- low-density non-crystalline InGaZnO₄ (mass density 5.24 g/cm³), O atom (bonded to 1 In and 2 Zn; 3.00 Å from the defect) at an O vacancy holding one H (charge +1; as H on metal; the missing O was bonded to 2 Ga and 1 Zn; nearest metals Ga at 1.8 Å, Zn at 2.0 Å, Ga at 2.7 Å, Zn at 3.1 Å and Zn at 3.6 Å): r²SCAN (remark: such values missed their lab check; a learned potential made the glass) ¹⁷O quadrupolar coupling constant C_Q 4.77 MHz, ηQ 0.25